crystal & space group & case & theory & remark & result \\
\hline
Ti$_{5}$WRu$_{6}$ & Immm, no. 71 & - & optB86b-vdW & - & density of states within about 0.4 eV of the Fermi energy 0.827 states/eV per atom \\
RhPdNiAl & F$\bar{4}$3m, no. 216 & neutral nickel-on-palladium antisite defect (NiPd), 32-atom supercell & LDA & - & density of states within about 0.4 eV of the Fermi energy 1.292 states/eV per atom; spin polarization near E$_{F}$ -28.18 %; total magnetization of the cell 4.999 μ_B; largest on-site spin moment 0.418 μ_B \\
Y$_{6}$ZnTe$_{3}$S$_{2}$ & C2/m, no. 12 & neutral tellurium self-interstitial (Te$_{i}$), 36-atom supercell & PBEsol & doubtful: a label or description may not fit the structure that was computed & density of states within about 0.4 eV of the Fermi energy 0.462 states/eV per atom \\
Ti4O5 & I4/m & S substituting for O (5-fold site), 1 in 20 & SG4 & - & density of states within about 0.4 eV of the Fermi energy 0.479 states/eV per atom \\
MgCu5 & F-43m & - & HSE06 & - & density of states within about 0.4 eV of the Fermi energy 0.274 states/eV per atom \\
plutonium trichloride & P6$_{3}$/m, no. 176 & neutral missing plutonium atom (VPu), 24-atom supercell & PBEsol+SOC & doubtful & density of states within about 0.4 eV of the Fermi energy 1.161 states/eV per atom \\
Au$_{2}$Ga$_{5}$ & C2/c, no. 15 & - & HSE06 & - & density of states within about 0.4 eV of the Fermi energy 0.219 states/eV per atom \\
TiNb$_{6}$Ga & Amm2, no. 38 & tungsten substitutional on titanium (WTi), on 1 of 4 sublattice sites & HSE06 & - & density of states within about 0.4 eV of the Fermi energy 0.810 states/eV per atom \\
La$_{2}$Cu$_{2}$Ga & C2/m, no. 12 & zinc substitutional on copper (ZnCu), on 1 of 14 sublattice sites & PBEsol & - & density of states within about 0.4 eV of the Fermi energy 0.891 states/eV per atom \\
Co$_{3}$Ag$_{2}$Cu$_{3}$ & Cm, no. 8 & - & r2SCAN & - & density of states within about 0.4 eV of the Fermi energy 0.600 states/eV per atom; spin polarization near E$_{F}$ -55.68 %; largest on-site spin moment 1.903 μ_B \\
tellurium & Pm$\bar{3}$m, no. 221 & substitutional iodine atom (ITe), on 1 of 64 sublattice sites & r2SCAN & - & density of states within about 0.4 eV of the Fermi energy 0.569 states/eV per atom \\
Ta$_{4}$TiC$_{5}$ & R$\bar{3}$m, no. 166 & boron substitutional on carbon (BC) (site 2 of 3), on 1 of 20 sublattice sites & r2SCAN & - & density of states within about 0.4 eV of the Fermi energy 0.295 states/eV per atom \\
Nb$_{10}$Ga$_{6}$C & P$\bar{3}$1m, no. 162 & - & mTASK & - & density of states within about 0.4 eV of the Fermi energy 0.491 states/eV per atom \\
Ta$_{2}$NbRu$_{4}$Co$_{5}$ & Pm, no. 6 & neutral missing cobalt atom (VCo) (next to 4 Co, 2 Nb, 4 Ru and 2 Ta), 24-atom supercell & MVS & - & density of states within about 0.4 eV of the Fermi energy 1.145 states/eV per atom \\
Hg$_{2}$PoTe & P4/mmm, no. 123 & - & PBEsol & - & density of states within about 0.4 eV of the Fermi energy 0.525 states/eV per atom; mixing enthalpy with respect to Fm$\bar{3}$m HgPo and Fm$\bar{3}$m HgTe 6.460 meV atom⁻¹ \\
Nb$_{4}$W$_{2}$SiGe$_{3}$ & Amm2, no. 38 & - & LDA & - & density of states within about 0.4 eV of the Fermi energy 0.606 states/eV per atom; mixing enthalpy with respect to P4/mbm Nb$_{2}$WSi$_{2}$ and P4/mbm Nb$_{2}$WGe$_{2}$ 0.316 meV atom⁻¹ \\
Zr$_{5}$AlC$_{2}$ & P$\bar{6}$m2, no. 187 & - & LDA & - & density of states within about 0.4 eV of the Fermi energy 0.616 states/eV per atom \\
BeCdSn4Zn2Te8 & P-1 & - & PBEsol & - & density of states within about 0.4 eV of the Fermi energy 0.285 states/eV per atom \\
CoCu$_{2}$Al$_{2}$ & R3m, no. 160 & gallium substitutional on aluminum (GaAl) (next to 9 Al and 3 Co), on 1 of 14 sublattice sites & PBEsol & - & density of states within about 0.4 eV of the Fermi energy 0.636 states/eV per atom; spin polarization near E$_{F}$ -30.44 %; total magnetization of the cell 6.159 μ_B; largest on-site spin moment 1.007 μ_B \\
V$_{2}$FeIr$_{9}$ & P4/mmm, no. 123 & neutral missing iridium atom (Va$_{Ir}$) (site 1 of 4), 48-atom supercell & PBEsol & not the ground state & density of states within about 0.4 eV of the Fermi energy 0.804 states/eV per atom; spin polarization near E$_{F}$ 4.56 %; total magnetization of the cell 12.94 μ_B; largest on-site spin moment 2.794 μ_B \\
Ca$_{3}$La$_{2}$ & R$\bar{3}$m, no. 166 & neutral calcium self-interstitial (Ca$_{i}$), 35-atom supercell & OFR2 & - & density of states within about 0.4 eV of the Fermi energy 1.368 states/eV per atom \\
WRh$_{7}$ & Fm$\bar{3}$m, no. 225 & neutral boron in an interstitial position (B$_{i}$), 32-atom supercell & r²SCAN+rVV10 & - & density of states within about 0.4 eV of the Fermi energy 1.020 states/eV per atom \\
Co$_{2}$PdCu$_{3}$Sn$_{2}$ & Fmmm, no. 69 & - & HISS & - & density of states within about 0.4 eV of the Fermi energy 0.229 states/eV per atom; spin polarization near E$_{F}$ -6.35 %; largest on-site spin moment 1.901 μ_B \\
A15 Ta$_{3}$Au & - & lanthanum substitutional on tantalum (LaTa), on 1 of 24 sublattice sites & r2SCAN & - & density of states within about 0.4 eV of the Fermi energy 0.961 states/eV per atom \\